Calculated properties

Si–Ge bond scission in SiH(OH)2-GeH3, a molecular model of SiGe, via acidic hydrolysis with H3O⁺ in water, 3 additional explicit water molecules, 1 M etchant, direct pathway without adduct formation
functional: LC-ωPBE-D3(BJ)/SMD//B3LYP-D4
remark: this method missed its lab check; the change with temperature is unreliable; probably too high, as the hydronium must stay beside the bond; ωB97M-V's barriers for Ge and SiGe are far above those from measured etch rates
base-10 logarithm of the per-bond Eyring rate in s⁻¹ at 80 °C and an etchant concentration of 1 mol L⁻¹: -9.4
base-10 logarithm of the per-bond Eyring rate in s⁻¹ at 160 °C and an etchant concentration of 1 mol L⁻¹: -7.2

aqueous cleavage of the Si-N bond of Si(OPO(OH)2)(OH)2-NHSiH3 (a cluster model of nitride in phosphoric acid) by two HF, microsolvated by 3 additional H2O, c(preassociated etchant) = 1 mol/L, associative path
functional: PBE0-D3(BJ)/SMD//B3LYP-D4
remark: this method missed its lab check; the change with temperature is unreliable; ωB97M-V's Si-N barriers are far below those from measured etch rates
log10 of the pseudo-first-order Eyring rate constant per bond in s⁻¹ at 80 °C and 1 mol/L preassociated etchant: 6.6

aqueous cleavage of the Si-C bond of SiF3-CF3 (a cluster model of a low-k film, as made or after a plasma) by HF2⁻, 3 additional explicit water molecules, 1 M etchant, associative mechanism
functional: PBE0-D3(BJ)/SMD//B3LYP-D4
remark: this method missed its lab check; the change with temperature is unreliable
base-10 logarithm of the per-bond Eyring rate in s⁻¹ at 80 °C and an etchant concentration of 1 mol L⁻¹: -3.4

aqueous Si-Ge scission with HF2⁻ as the etching species (Si(GeH3)(OH)F-GeH3 cluster for SiGe), 3 additional explicit water molecules, 1 M etchant, associative mechanism
functional: PBE0-D3(BJ)/SMD//B3LYP-D4
remark: this method missed its lab check; the change with temperature is unreliable; the vibrations don't confirm a saddle; ωB97M-V's barriers for Ge and SiGe are far above those from measured etch rates
base-10 logarithm of the per-bond Eyring rate in s⁻¹ at 80 °C and an etchant concentration of 1 mol L⁻¹: 4.9

Si–N bond rupture upon H2SO4 attack on the silicon nitride model compound SiF3-NHSiH3 in aqueous media, microsolvated by 3 additional H2O, c(preassociated etchant) = 1 mol/L, associative path
functional: LC-ωPBE-D3(BJ)/SMD//B3LYP-D4
remark: this method missed its lab check; the change with temperature is unreliable; counts from a minimum that may not be reached; rough, as its top isn't a saddle; ωB97M-V's Si-N barriers are far below those from measured etch rates
log10 of the pseudo-first-order Eyring rate constant per bond in s⁻¹ at 80 °C and 1 mol/L preassociated etchant: 4.0

the aqueous cleavage of the Ga-O bond of Ga(OH)2(H2O)-OSi(OH)3 (a cluster model of a silicate of Ga) by H2O2 (keeping its O-O bond), 3 further explicit waters, etchant at 1 mol/L, a path on which the metal first binds the new group
functional: LC-ωPBE-D3(BJ)/SMD//B3LYP-D4
remark: this method missed its lab check; the change with temperature is unreliable; the metal has fewer neighbors than in many solids, so may react far more easily than its film; the metal may hold too few waters; ωB97M-V's barriers on metals are below measured ones; forms with a further bridge, which can be much lower, were left out
base-10 logarithm of the per-bond Eyring rate in s⁻¹ at 80 °C and an etchant concentration of 1 mol L⁻¹: 4.1

the aqueous cleavage of the Si-O bond of Si(CH2Cl)(CH3)2-OSiH3 (a cluster model of a silylated oxide or low-k film) by water, 3 further explicit waters, in pure water, associative path
functional: PBE0-D3(BJ)/SMD//B3LYP-D4
remark: this method missed its lab check; the change with temperature is unreliable
log10 of the per-bond transition state theory rate in s⁻¹ at 80 °C in pure H2O: -7.6
log10 of the per-bond transition state theory rate in s⁻¹ at 160 °C in pure H2O: -5.6

aqueous cleavage of the Si-C bond of SiF3-CH2F (a cluster model of a low-k film, as made or after a plasma) by HF2⁻, 3 additional explicit water molecules, 1 M etchant, associative mechanism
functional: r²SCAN-D4/SMD//B3LYP-D4
remark: this method missed its lab check; the change with temperature is unreliable
base-10 logarithm of the per-bond Eyring rate in s⁻¹ at 80 °C and an etchant concentration of 1 mol L⁻¹: 0.1

the aqueous cleavage of the Si-F bond of Si(OH)3-F by OH⁻, 1 further explicit water, etchant at 1 mol/L, associative path
functional: PBE0-D3(BJ)/SMD//B3LYP-D4
remark: this method missed its lab check; the change with temperature is unreliable; with so few waters the barrier may be far off
base-10 logarithm of the per-bond Eyring rate in s⁻¹ at 80 °C and an etchant concentration of 1 mol L⁻¹: 5.5

the aqueous cleavage of the Si-N bond of Si(CH3)2(NH2)-NHSiH3 (a cluster model of SiCN) by HF with H3PO4, 3 further explicit waters, etchant at 1 mol/L, its parts already together, associative path
functional: PBE0-D3(BJ)/SMD//B3LYP-D4
remark: this method missed its lab check; the change with temperature is unreliable; ωB97M-V's Si-N barriers are far below those from measured etch rates
log10 of the pseudo-first-order Eyring rate constant per bond in s⁻¹ at 80 °C and 1 mol/L preassociated etchant: 7.2
log10 of the pseudo-first-order Eyring rate constant per bond in s⁻¹ at 160 °C and 1 mol/L preassociated etchant: 8.2

reaction in water in which HO2⁻ retains its O–O bond while cleaving the Si–N bond of a Si(CH2SiH3)(OH)2-NHSiH3 cluster used to model SiCN, 3 additional explicit water molecules, 1 M etchant, associative mechanism
functional: LC-ωPBE-D3(BJ)/SMD//B3LYP-D4
remark: this method missed its lab check; the change with temperature is unreliable; ωB97M-V's Si-N barriers are far below those from measured etch rates
base-10 logarithm of the per-bond Eyring rate in s⁻¹ at 80 °C and an etchant concentration of 1 mol L⁻¹: 3.3

aqueous oxidation of the Si-C bond in Si(OH)F2-CH2SiH3, a cluster model of SiC or SiCO, by peracetic acid, 3 additional explicit water molecules, 1 M etchant, stepwise oxidation
functional: ωB97M-V/C-PCM//B3LYP-D4
remark: this method missed its lab check; the change with temperature is unreliable; probably too high, as this functional overestimates saddles with a long O-O bond
base-10 logarithm of the per-bond Eyring rate in s⁻¹ at 80 °C and an etchant concentration of 1 mol L⁻¹: -8.1